Calculated properties

[r2SCAN meta-GGA] amorphous InGaZnO₄, 11 O atoms (those within 4 Å of the defect) at an O vacancy (charge +2; the missing O was bonded to 3 In and 1 Ga; nearest metals In at 2.2 Å, Ga at 2.4 Å, In at 2.4 Å, In at 2.6 Å and Ga at 3.4 Å) (remark: not checked against measurements; a learned potential made the glass; without the cell's charged background, about 0.2 eV higher per unit of positive charge): mean initial-state chemical shift in O 1s binding energy with respect to the same sites in the defect-free host = 0.16 eV
[HSE06 hybrid DFT] interstitial O near the a-Al₂O₃/a-InGaZnO₄ interface, 5.3 Å into the amorphous InGaZnO4 from interface 2, bonded to 1 Ga + 1 O + 1 Zn at charge +2, bonded to 1 Ga + 2 In at charge -2 (remark: one site in one model; the defect moves or rebonds away from this site; its depth differs with its charge; this method missed its lab check): +2/+1 CTL referenced to the VBM of amorphous InGaZnO₄ = 1.06 eV, trap level (+2/+1) below EC of a-InGaZnO₄ = 1.56 eV, +2/+1 CTL referenced to the VBM of amorphous Al₂O₃ = 0.99 eV, trap level (+2/+1) below EC of a-Al₂O₃ = 4.45 eV
[rev-vdW-DF2] surface reaction Mo(NH₃)F₄(ads) → Mo(NH₂)(HF)F₃(ads) on Mo/N-terminated β-Mo₂N(001) (remark: this method missed its lab check): forward barrier Ea,fwd, referenced to the adsorbed reactant = 1.07 eV
[scalar-relativistic r2SCAN] two-atom system of uncharged Hf and Au in free space, pair potential normalized to the Coulomb repulsion of the bare nuclei, lowest electronic state obtained (remark: not checked against measurements): screening function at r = 0.45 Å = 0.0413, screening function at r = 0.5 Å = 0.0323, screening function at r = 0.6 Å = 0.0196, screening function at r = 0.7 Å = 0.0125, screening function at r = 0.8 Å = 0.00816, screening function at r = 0.9 Å = 0.00540